r2SCAN predicts that H at an interstitial site in low-density amorphous InGaZnO<sub>4</sub>, ρ = 4.75 g cm⁻³ (charge -1, with H bonded to Ga at 1.53 Å, and 2.40 Å from the nearest O) (remark: a learned potential made the glass; this method's wavenumbers just missed their lab check) has an ω<sub>max</sub> of H (harmonic) of 2031 1/cm and a Bader charge on H of -0.33 e.